interstitial H near the interface of Al2O3 on Ge(001), 6.8 Å into the Ge from interface 2, the lower (001) face of Ge against Al2O3, bonded to 2 Ge at charge +1, bonded to 1 Ge at charge -1 by HISS (remark: one site in one model; a metastable level in HSE06; not converged with the cell's size; the same calculation in HSE06 missed its lab check) -> energy of the +1/0 charge transition level above the valence-band maximum of germanium 0.63 eV, energy of the 0/-1 charge transition level above the valence-band maximum of germanium 0.54 eV
α-quartz SiO2 [P3221], interstitial B, net spin 1 μB at charge 0 and 0 μB at charge -1, in a metastable form at charge 0 by DFT-HSE06 (remark: one charge is never the lowest (negative U); other motions may carry the capture; one vibration describes it poorly; such barriers missed their lab check, and real ones can be far lower) -> ΔE$_b$ for e⁻ capture (Marcus), initial charge state 0 0.44 eV
monoclinic HfO2(010) between TiN(001) electrodes with 7.5 more O per nm², Ti atom (bonded to 3 O at 1.85 to 2.17 Å, 3 N at 2.05 to 2.63 Å and 1 F at 2.47 Å; bonded to the added F; 0.9 Å outside the electrode's outer plane) at interstitial F (0.6 Å outside the electrode's outer plane) in a stack by PBEsol ΔSCF on r2SCAN geometries (remark: atoms' shifts narrowly missed their lab check; one small model of the interface; includes a wider rearrangement of the stack; atoms move off their sites) -> defect-induced shift in the Ti 2p binding energy of the same atom -0.18 eV, ΔE$_B$^initial(Ti 2p) vs. the same atom without the defect -0.32 eV, ΔE$_B$^final(Ti 2p), screening term only, vs. the same atom without the defect 0.14 eV
O/Ru(0001) at a coverage of 1.3 atoms/nm², recoil ejection of O from the surface, outermost O atom with 3 O-Ru bonds to the surface, 6.549 eV recoil along the outward surface normal, 0.76 nm² cell, 0 K, single trajectory by r2SCAN molecular dynamics -> normal kinetic energy of the O atom at 6.28 fs 5.14 eV, normal kinetic energy of the O atom at 14.01 fs 2.73 eV, normal kinetic energy of the O atom at 25.23 fs 1.20 eV, normal kinetic energy of the O atom at 38.55 fs 0.69 eV, normal kinetic energy of the O atom at 59.55 fs 0.38 eV
tetragonal diplatinum silicide [I4/mmm], free-standing (101) slab, 1.32 nm thick,, 12 atomic planes, Pt termination top and bottom, bulk-truncated d$_{12}$(Pt–Si) = 0.82 Å, 300 K, I ∥ [010] by PBEsol on rescaled r2SCAN geometries (remark: not checked against measurements) -> ballistic conductance per unit width for a Fermi level shift of -0.2 eV 6.62 G₀/nm, ballistic conductance per unit width for a Fermi level shift of -0.1 eV 6.31 G₀/nm, ballistic conductance per unit width for a Fermi level shift of +0.1 eV 8.16 G₀/nm, ballistic conductance per unit width for a Fermi level shift of +0.2 eV 8.36 G₀/nm
As substituting for Si at the Σ3 (111)[1-10] symmetric tilt grain boundary in diamond-cubic Si, substituting on the most open Si site, charge 0, one solute atom per 1.16 nm² by DFT-r2SCAN (remark: not checked against measurements; a carrier is delocalized, so it depends on the cell's size) -> energy change on moving the solute from a substitutional site in bulk Si to the segregation site -0.01 eV
hydroxylated wurtzite ZnO(0001) (5.6 bridging OH/nm²), surface O atom (bonded to H and 2 Zn; accepting an H bond from O; 0.2 Å above the adsorbate-free surface's top heavy atom; one of 2 alike) beside reacted GaEt3 (split into C4H10Ga (on O) and C2H5 (on Zn)), surface concentration Γ = 0.92 nm⁻² by HSE06 ΔSCF on r2SCAN+rVV10 geometries (remark: its lab check passed, but had no case like this; the slab has an unscreened polarization field; the slab's own field lowers the top's lines by roughly 0.2 eV against the substrate's; other products may be lower) -> O 1s binding energy (referenced to the vacuum level of the adsorbate-free surface, calibrated to one measured line) 534.38 eV, E$_B$(O 1s) − E$_B$(substrate O 1s) 1.27 eV
adsorbate-free Cu(100) surface, ordered monolayer of the carboxylic acid C12H22O2 (R-COOH → RCOO* + ½ H2, R = undec-10-enyl), Γ = 5.26 molecules nm⁻², 2/cell by rev-vdW-DF2 -> number of gauche defects in the chains 0 per cell, mean count of surface attachment bonds 2.5 per molecule, average O–Cu bond length (molecule–surface) 2.03 Å
cubic diindium trioxide, Mn-for-In substitution (Mn$_{\mathrm{In}}$), In site type: 6 × O at mean 2.18 Å, spin polarization 3 μB at q = +1 and 4 μB at q = 0, metastable minimum used for q = 0 by r2SCAN + one-dimensional multiphonon theory with HSE06 coupling (remark: one charge would lose its carrier to a band; other routes probably dominate; depends on where the coupling is taken; such values missed their lab check badly, and real capture can be far faster) -> electron capture cross section by direct multiphonon emission at 300 K for the defect in charge state +1 2.1e-21 cm²
aluminium nitride, Hg-for-Al substitution (Hg$_{\mathrm{Al}}$), charge +1, spin 1, about Cs symmetry, nucleus: Al with 4 N at 1.88 to 1.90 Å, 1.9 Å from the atom with the most spin by PBEsol on HSE06 geometries (remark: the isotropic part lacks core polarization) -> ²⁷Al isotropic hyperfine coupling constant -6.00 MHz, axial part b of the aluminum-27 hyperfine interaction (A∥ = A$_{iso}$ + 2b) 0.43 MHz
a-GaZnO (Ga:Zn = 1:5), O atom (of a hydroxyl; neighbours Zn at 1.98 Å (which has 4 O), Zn at 2.02 Å (4 O), Zn at 2.03 Å (4 O); H at 1.008 Å; 1.01 Å from the defect) at interstitial H (charge +1; as a hydroxyl; nearest metals Zn at 2.4 Å, Zn at 2.5 Å, Zn at 2.5 Å, Zn at 2.6 Å and Zn at 2.6 Å), broadened by 1 eV, energy scale aligned to the experimental peak of ZnO by LAK with a full core hole on r2SCAN geometries (remark: not checked against measurements; a learned potential made the glass) -> O K-edge XANES peak height (absolute cross section, peak 1 of 2) 0.91 Mb, O K-edge XANES peak height (absolute cross section, 2nd of 2 peaks) 1.65 Mb
amorphous In-Zn oxide (In:Zn = 1:2), Zn atom (bonded to 4 O; 3.18 Å from the defect) at an O vacancy holding one H (charge -1; as H on metal; the missing O was bonded to 4 Zn; nearest metals Zn at 1.7 Å, Zn at 1.7 Å, Zn at 1.9 Å, Zn at 2.3 Å and Zn at 3.2 Å) by LAK on r2SCAN geometries (remark: such values missed their lab check; a learned potential made the glass; it may ionize in a larger cell; metals trap two of the electrons, and in HSE06 such forms are almost never as stable as charge +1) -> ⁶⁷Zn quadrupolar coupling constant C_Q -21.4 MHz